First-principles data

rhombohedral Al4 As1 In1 P4 (R3m); MACE-MPA-0 (machine-learned potential) (remark: without LO-TO splitting); highest phonon wavenumber at q = 0 (without LO–TO splitting): 441 cm-1
trigonal Ge1 Si4 Sn1 (P3m1), P = 1 GPa; r2SCAN meta-GGA (remark: without LO-TO splitting); highest phonon wavenumber at q = 0 (without LO–TO splitting): 486 cm-1
tetragonal Co2 Ni1 W1 (I4/mmm); r2SCAN meta-GGA (remark: without LO-TO splitting); highest phonon wavenumber at q = 0 (without LO–TO splitting): 258 cm-1
monoclinic In4 S1 Se5 (Cm), +2.4% uniaxial strain parallel to [010]; r²SCAN+D3(BJ) (remark: without LO-TO splitting); highest phonon wavenumber at q = 0 (without LO–TO splitting): 289 cm-1
Cr3Si (Pm-3n); r2SCAN meta-GGA (remark: without LO-TO splitting); highest phonon wavenumber at q = 0 (without LO–TO splitting): 429 cm-1
K3ClI2 (P-3m1); r2SCAN meta-GGA (remark: without LO-TO splitting); highest phonon wavenumber at q = 0 (without LO–TO splitting): 153 cm-1
TiAgCl6 (P-1); SevenNet-l3i5 (machine-learned potential) (remark: without LO-TO splitting); highest phonon wavenumber at q = 0 (without LO–TO splitting): 351 cm-1
tetragonal Ba2 La1 O6 Ta1 (I4/m); r2SCAN meta-GGA (remark: without LO-TO splitting); highest phonon wavenumber at q = 0 (without LO–TO splitting): 788 cm-1
orthorhombic Ba3 Mg1 O4 (Cmmm); SOGGA (remark: without LO-TO splitting); highest phonon wavenumber at q = 0 (without LO–TO splitting): 454 cm-1
tetragonal Au1 Ga1 S2 (I4̄2d); PET-MAD-S 1.6 (machine-learned potential) (remark: without LO-TO splitting); highest phonon wavenumber at q = 0 (without LO–TO splitting): 353 cm-1
Sr3Sc2O5S (P4/mmm), +2.25% biaxial strain in the (001) plane, other dimensions held; DFT (PBEsol) (remark: without LO-TO splitting); highest phonon wavenumber at q = 0 (without LO–TO splitting): 724 cm-1
cubic Li1 Ni1 Si1 Y1 (F4̄3m); HSE06 hybrid DFT (remark: without LO-TO splitting); highest phonon wavenumber at q = 0 (without LO–TO splitting): 399 cm-1
Ga2Al3N5 (I4/mmm), +3.6% shear strain between [110] and [001]; DFT (PBEsol) (remark: without LO-TO splitting); highest phonon wavenumber at q = 0 (without LO–TO splitting): 763 cm-1
LiHg2TlTe2Se2 (C2); r2SCAN meta-GGA (remark: without LO-TO splitting); highest phonon wavenumber at q = 0 (without LO–TO splitting): 353 cm-1
SnGe3C2 (Cm), at 4 GPa; DFT (PBEsol) (remark: without LO-TO splitting); highest phonon wavenumber at q = 0 (without LO–TO splitting): 1033 cm-1
rhombohedral Ga2 Se3 Te1 Tl2 (R3m); BEEF-vdW (remark: without LO-TO splitting); highest phonon wavenumber at q = 0 (without LO–TO splitting): 263 cm-1